Computed values

Formula & Space group & Case & Functional & Remark & Result \\
\hline
TbPd₅In₂ & I4/mmm & - & r2SCAN & 4f moments left out & net magnetization 0.00 μB per atom \\
Y₂Ru₅Ga₉ & I4/mmm & (001) surface & r2SCAN & - & specific surface energy 1.61 J m-2 \\
ordered CuTe₀.₇₅S₀.₂₅ & Pmn2₁ & (010) surface & the study of adsorption in HSE06 (starting from r²SCAN's structures) & - & hybrid-DFT (HSE06) adsorption energy for *H -0.72 eV \\
PbZrO₄ & P2/c & - & G0W0 from r²SCAN & - & calculated QP gap at the G0W0 level 3.37 eV \\
ScPt₂Si & Cmcm & (131) surface & r2SCAN & - & work function 4.28 eV \\
Fe₃GaSi₂ & P-3m1 & (11-20) surface, ISPIN = 1 & r2SCAN & - & work function 4.85 eV \\
UZr₂N₃ & Pnma & - & r2SCAN & - & crystal elongation from the Wulff construction 1.08; flatness of the Wulff construction 1.03; Wulff area fraction of the main facet family 36 %; average surface energy γ_avg of the Wulff particle 1.506 J m-2; 5 nm particle formation energy -1.625 eV/atom; sphericity of the equilibrium crystal shape 0.84 \\
InSn₂I₅ & I4/mcm & - & DD-r²SCANH with spin-orbit coupling & - & calculated energy gap 2.10 eV \\
ZnAl10O16 & Cm & - & r2SCAN & - & bulk modulus 211 GPa \\
ordered Mg₀.₆Hg₀.₄Se & I-4m2 & neutral missing Se atom (v_Se) & r²SCAN+rVV10 & - & net magnetic moment of the vacancy supercell relative to the pristine supercell 0.00 μB \\
Sr₃₂TaV₇N₃₂ & P1 & - & r2SCAN & - & calculated energy gap 0.38 eV \\
Sn2MoO6 & P42/mnm & (001) surface & r2SCAN & - & ionization potential 4.03 eV \\
rock-salt PbTe & Fm-3m & - & the study of doping limits (r²SCAN, against HSE06's band edges) & - & depth of the n-type pinning level below the bottom of the conduction band 0.08 eV; p-type doping limit above the VBM -0.18 eV \\
MgAs₂O₆ & P-31m & - & r2SCAN & - & crystallographic density D_x 5.00 g/cc; E_compound − E_competing phases -49 meV atom⁻¹; E_coh 4.49 eV/atom \\
Pt₂Ga₂Al & P-3m1 & - & r2SCAN & - & bulk modulus 162 GPa \\
Zr₂InN & P6₃/mmc & (10-10) surface & r²SCAN+rVV10 & - & work function 3.76 eV \\
HfZr₂O & Pnna & (210) surface & r2SCAN & on (210) & dissociative adsorption barrier of gas-phase N₂ (r2SCAN) 0.00 eV \\
Zr₄CN & I4₁md & - & r2SCAN & - & bulk modulus 171 GPa \\
LaBiO2I2 & P4mm & - & optB86b-vdW & - & average volume per atom 25.4 Å^3/atom \\
Y7Cu2Te2 & Imm2 & - & r²SCAN+rVV10 & - & heat of formation -0.68 eV/atom \\
Mg₁₅HgSn₁₆As₁₆P₁₆ & C2 & - & HSEsol & - & heat of formation -0.35 eV/atom \\
Sc₄C & Pm-3m & ISPIN = 1 & r2SCAN & - & heat of formation -0.18 eV/atom \\
Ti₃Te₄ & C2/m & - & r²SCAN+rVV10 & - & crystallographic density D_x 6.30 g/cc; E_compound − E_competing phases -22 meV atom⁻¹; E_coh 4.41 eV/atom; D(E_F) 0.55 per eV per atom \\
Y2Ag2Zn & Immm & no spin & r2SCAN & - & calculated energy gap 0.00 eV \\